Simulation summary

* Ga4TeSe2S in P3m1: PET-MAD-S 1.6+D3(BJ) (machine-learned potential) minimum optical phonon frequency ω_min at the Γ point (imaginary modes negative) 20.84 1/cm